{"formula": "amorphous In-Ga-Zn-O (In:Ga:Zn = 3:1:1)", "case": "In atom (bonded to 4 O; to 6 O without the defect; 2.28 Å from the defect) at an O vacancy holding one H (charge +1; as H on metal; the missing O was bonded to 2 In, 1 Ga and 1 Zn; nearest metals Ga at 1.7 Å, In at 2.2 Å, In at 2.3 Å, Zn at 2.7 Å and Ga at 3.2 Å)", "xc": "HSE06 on r2SCAN geometries", "remark": "such values missed their lab check, which had only other elements; a learned potential made the glass; includes a lasting rearrangement of the glass; the sign means little, as η is near 1", "¹¹⁵In quadrupolar coupling constant C_Q [MHz]": 294}
{"formula": "amorphous phase of GeO2", "case": "reaction Ge-O + HCl → Ge-Cl + H-O of one molecule with one Ge-O bond, at one 1.75 Å bond picked as typical, with the attacked Ge bonded to 4 O, and the leaving O to 2 Ge at an angle of 126° to the bond", "xc": "PBE0-D3(BJ) on r2SCAN+rVV10 geometries", "remark": "barely checked against measurements; a learned potential made the glass; probably about 0.2 eV too low, to judge by coupled cluster on molecules; the highest of 2 saddles", "reaction barrier measured from the free molecule and the empty glass [eV]": 0.77, "energy barrier relative to the most stable pre-reaction complex at the bond [eV]": 1.10}